{"formula": "free-standing (100) film of 3 cation layers cut from body-centred tetragonal (P42/mnm) ZnO", "case": "indexed on a 5.5 × 5.5 × 3.3 Å cell, bare", "xc": "one-shot HSE06 on r²SCAN+rVV10 orbitals and geometries", "remark": "not checked against measurements", "surface energy (mean of both faces) [J/m2]": 0.66, "energy relative to the bulk wurtzite (P63mc) phase [meV per cation]": 296.6, "energy of the crystal that it was cut from relative to the bulk wurtzite (P63mc) phase [meV per cation]": 50.7}
{"formula": "SiBCN (amorphous, 8 at% H, model formula Si28B24N54C8H10)", "case": "reaction Si-N + NH3 → Si-NH2 + H-N of one molecule with one Si-N bond, at one 1.75 Å bond picked as typical, with the attacked Si bonded to 4 N, and the leaving N to 3 Si at angles of 99° and 125° to the bond", "xc": "PBE0-D3(BJ) on r²SCAN+rVV10 geometries", "remark": "the glass is a bond-switching model; this glass's gap and easiest reactions may be those of defects", "computed gap of the cell at Γ (before the molecule comes) [eV]": 3.82, "computed gap of the cell at Γ (with the molecule beside it, before it reacts) [eV]": 3.84}
{"formula": "gas-phase reaction In(NEtMe)3 + NH3 → In(NH2)(NEtMe)2 + HNEtMe", "xc": "ωB97M-V//PBE0-D3(BJ)", "remark": "not checked against measurements; the saddle lies below the separated products; the reactants first form a complex; the barrier from the reactants' complex may be much higher", "activation enthalpy at 298 K (one step, from separated reactants) [kJ/mol]": -29.9, "Gibbs energy of activation at 298 K and 1 bar (one step, from separated reactants) [kJ/mol]": 18, "Gibbs energy of activation at 500 K and 1 bar (one step, from separated reactants) [kJ/mol]": 52, "Gibbs energy of activation at 700 K and 1 bar (one step, from separated reactants) [kJ/mol]": 84}
{"formula": "amorphous Al2O3 surface with an OH density of 7.2 nm⁻²", "case": "reaction C4H11Si* + H* → C4H10 + H2Si* at a full inhibitor layer of butylsilane (bound by SiH3(nBu) + H* → SiC4H11* + H2; 2.7 per nm²), 1.11 nm² cell", "xc": "transition-state theory on r²SCAN+rVV10", "remark": "this method missed its lab check on layers' densities and losses; one patch of a glass that a learned potential made; the loss may only thin the layer; the slab has a lower form; with estimated vibrations", "log10 of the net rate per site in s⁻¹, ignoring competing reactions (150 °C)": -7.1, "log10 of the net rate per site in s⁻¹, ignoring competing reactions (250 °C)": -3.3, "log10 of the net rate per site in s⁻¹, ignoring competing reactions (350 °C)": -0.7, "log10 of the net rate per site in s⁻¹, ignoring competing reactions (450 °C)": 1.2}
{"formula": "the gas-phase dissociative ionization e⁻ + WOF4(OMe2) → WF4(OMe2)⁺ + O + 2 e⁻", "xc": "ωB97M-V//ωB97X-D3(BJ)", "remark": "not checked against measurements", "thermochemical threshold energy at 0 K [eV]": 14.41}
{"formula": "Au (gold)", "sg": "No. 225", "case": "free-standing (111) nanofilm (thickness 1.19 nm), 5 atomic layers, 300 K, current along [1-21]", "xc": "PBEsol + non-self-consistent spin-orbit coupling on rescaled r²SCAN geometries", "remark": "not checked against measurements", "ballistic conductance per width (Fermi level shifted by -0.2 eV) [G₀/nm]": 12.9, "ballistic conductance per width (Fermi level shifted by -0.1 eV) [G₀/nm]": 13.1, "ballistic conductance per width (Fermi level shifted by +0.1 eV) [G₀/nm]": 13.5, "ballistic conductance per width (Fermi level shifted by +0.2 eV) [G₀/nm]": 13.6}
{"formula": "an isolated pair of neutral Cl and Re atoms", "case": "lowest electronic state found, relative to the separate atoms", "xc": "scalar-relativistic Hartree-Fock", "remark": "not checked against measurements", "interaction energy (0.7 Å apart) [eV]": 571.3, "interaction energy (0.8 Å apart) [eV]": 350.3, "interaction energy (0.9 Å apart) [eV]": 217.3}
{"formula": "the gas-phase ligand exchange TaBr5 + Si2H6 → TaHBr4 + SiH3SiH2Br", "xc": "PBE0-D3(BJ)//ωB97X-D3(BJ)", "remark": "not checked against measurements", "activation enthalpy at 298 K (from separated reactants, singlet path) [kJ/mol]": 57.6}
{"formula": "NH3-mediated Si–O bond hydrolysis in Si(OSiH3)2(OH)–OSiH3 (SiO2 cluster model) in water", "case": "3 further explicit waters, etchant at 1 mol/L, associative path", "xc": "ωB97M-V/C-PCM//B3LYP-D4", "remark": "this method missed its lab check", "Gibbs energy of the reactant complex relative to the separated reactants (25 °C) [kJ/mol]": 21.8, "Gibbs energy of the first transition state relative to the separated reactants (Si-O forms and H transfer, 25 °C) [kJ/mol]": 62.6, "Gibbs energy of the intermediate relative to the separated reactants (adduct, 25 °C) [kJ/mol]": 38.8, "Gibbs energy of the second transition state relative to the separated reactants (Si-O breaks, 25 °C) [kJ/mol]": 60.7, "Gibbs energy of the product complex relative to the separated reactants (25 °C) [kJ/mol]": 28.4}
{"formula": "amorphous Si3N4, surface groups: 4.3 NH2/nm² + 4.3 NH/nm²", "case": "reaction Mo(CO)6 → MoC6O6(NH2)* (in which the surface's Si-N bond parts, with what it took from the surface in brackets) at a full inhibitor layer of CF3COOH (bound by CF3COOH + NH2* → C2O2F3* + NH3; 3.4 per nm²), 1.16 nm² cell", "xc": "r²SCAN+rVV10", "remark": "not checked against measurements; its edge-sharing tetrahedra may be unusually reactive; one patch of a glass that a learned potential made; the slab has a lower form", "transition-state energy (relative to the separated reactants) [eV]": 1.56, "activation barrier (from the adsorbed state) [eV]": 2.25, "shift of the transition-state energy by the inhibitor (inhibited less uninhibited surface, each at its best site) [eV]": 0.56, "reaction energy (from the separated reactants to the adsorbed products) [eV]": -0.28}
{"formula": "osbornite (titanium nitride)", "xc": "PBEsol", "remark": "not checked against measurements", "ballistic conductance per area (across the (001) plane) [×10¹⁵ S/m²]": 1.13, "ballistic conductance per area (across the (110) plane) [×10¹⁵ S/m²]": 1.27, "ballistic conductance per area (across the (111) plane) [×10¹⁵ S/m²]": 1.33, "ballistic conductance per area (mean over all planes) [×10¹⁵ S/m²]": 1.26}
{"formula": "monoclinic ZrO2", "sg": "P21/c", "case": "interstitial C, charge -1, spin 1/2, about C1 symmetry, nucleus: O with 3 Zr at 2.04 to 2.16 Å, 2.67 Å from the atom with the most spin", "xc": "DD-PBE0 on HSE06 geometries", "remark": "this charge is never the stable one", "isotropic ¹⁷O hyperfine coupling a [MHz]": -12.1, "axial ¹⁷O hyperfine coupling b (A∥ = a + 2b) [MHz]": -5.19, "quadrupole coupling eQVzz/h of ¹⁷O [MHz]": 0.84, "net spin on the atom (in its Voronoi cell) [electrons]": 0.034}